DFT results

trigonal SnVNb₂Se₈ [P3m1] / TM (remark: doubtful: it includes the strain energy of another functional's geometry) / formation energy per atom -0.69 eV atom⁻¹
Co9CuSn2 [P-3m1] / r²SCAN (remark: doubtful: it includes the strain energy of another functional's geometry) / formation energy per atom 0.14 eV atom⁻¹
trigonal PtMo₂S₆ [P-3m1] / RPA@r2SCAN / formation energy per atom -0.60 eV atom⁻¹
monoclinic Mn₅V₄O₁₂ [C2/c] / r2SCAN+rVV10 / formation energy per atom -2.38 eV atom⁻¹
La4PTe2S [P2/m] / LAK (remark: doubtful: it includes the strain energy of another functional's geometry) / formation energy per atom -1.95 eV atom⁻¹
Hf6AlGaP [P-6] / r2SCAN+D3(BJ) / formation energy per atom -0.68 eV atom⁻¹
monoclinic La₅Ge₄ [C2/m] / r²SCAN / formation energy per atom -0.87 eV atom⁻¹
Sb2Al2NAs3 [P-4m2] / PBEsol / formation energy per atom 0.12 eV atom⁻¹
orthorhombic Au₂Pt₃Ti [Cmmm] / LDA (remark: doubtful: it includes the strain energy of another functional's geometry) / formation energy per atom -0.47 eV atom⁻¹
orthorhombic Cu₃Pt₂CoMn₂ [Amm2] / PBEsol / formation energy per atom -0.08 eV atom⁻¹
PdNi6Cu3Sn2 [P-3m1] / SOGGA (remark: doubtful: it includes the strain energy of another functional's geometry) / formation energy per atom -0.12 eV atom⁻¹
rhombohedral MoW₄Nb₂Ta [R-3m] / LDA (remark: doubtful: it includes the strain energy of another functional's geometry) / formation energy per atom -0.05 eV atom⁻¹
rhombohedral WCdMg₃O₆ [R3m] / r²SCAN / formation energy per atom -2.00 eV atom⁻¹
trigonal Cu₂ZnBaP₂ [P-3m1] / r²SCAN / formation energy per atom -0.49 eV atom⁻¹
Pb2MgZnTe4 [Pm] / HSE06 / formation energy per atom -0.54 eV atom⁻¹
trigonal Ti₃HfSi₂C₆ [P3m1] / HSE06 (remark: doubtful: it includes the strain energy of another functional's geometry) / formation energy per atom -0.20 eV atom⁻¹
rhombohedral CuTePSe [R3m] / HSE06 (remark: doubtful: it includes the strain energy of another functional's geometry) / formation energy per atom 0.06 eV atom⁻¹
Hf3Zr3VBi2 [P-62m] / SOGGA / formation energy per atom -0.27 eV atom⁻¹
V5CuCo4 [P4/mmm] / vdW-DF (remark: doubtful: it includes the strain energy of another functional's geometry) / formation energy per atom -0.03 eV atom⁻¹
monoclinic VTi₂HfN₄ [Cm] / MACE-MPA-0 (machine-learned potential) / formation energy per atom -1.58 eV atom⁻¹
tetragonal Co₂RhIrMo₄ [P4/mmm] / mBEEF / formation energy per atom -0.08 eV atom⁻¹
hexagonal MoTi₂C₂ [P-6m2] / LDA (remark: doubtful: it includes the strain energy of another functional's geometry) / formation energy per atom -0.57 eV atom⁻¹
Sr4TaSbN2O6 [Amm2] / r²SCAN / formation energy per atom -2.46 eV atom⁻¹
monoclinic Zr₂ZnMgP₄O₁₆ [C2/m] / WC (remark: doubtful: it includes the strain energy of another functional's geometry) / formation energy per atom -2.54 eV atom⁻¹